Calculated properties

Hf substituting for Y (6-fold site) in MgY2O4 in Imma (1 in 8) was studied in DFT-HSE06, where its computed largest energy gap near the Fermi level equals 4.949 eV and its computed highest occupied to lowest unoccupied eigenvalue gap equals 0.000 eV.
Within DFT-HSE06, a film, in (11-20) orientation, of PdMg3 (about 12 Å thick, with gold in place of the outermost magnesium) is found to have a WF of 4.47 eV.
CuAgBaSb2 in #129 was studied in DFT-PBEsol, where its mean density of states in a window of roughly ±0.2 eV centred on EF equals 0.365 states/eV per atom, its G_VRH equals 28.75 GPa, its E_VRH equals 75.28 GPa, its elastic tensor component C11 equals 95.47 GPa, its elastic tensor component C12 equals 49.06 GPa and its elastic tensor component C13 equals 51.61 GPa.
Within DFT-PBEsol, the (100) surface plane of InIr2Zr in #139 (4.3 Å thick) is found to have a WF of 4.27 eV.
Within PET-OMAD-S (machine-learned potential), a neutral vacancy on the Hg sublattice (VHg) (site 3 of 3) in Hg3Cd4Te7 in #1 (28 atoms per supercell, pure elements as reference) is found to have a defect formation energy of 1.64 eV.
Within DFT-r2SCAN, Fe5Ti4Zr in #123 is found to have a mean density of states in a window of roughly ±0.2 eV centred on EF of 0.247 states/eV per atom.
The (11-20) surface plane of VCaB4 in #191 (7.6 Å thick) was studied in DFT-r2SCAN, where its average nearest-neighbor distance equals 1.990 Å, its geometric slab thickness excluding atomic radii equals 7.190 Å and its closest atom–atom distance equals 1.683 Å.
BaLaAu4 in I-4m2 was studied in DFT-r2SCAN, where its atomic volume equals 26.9 Å³/atom.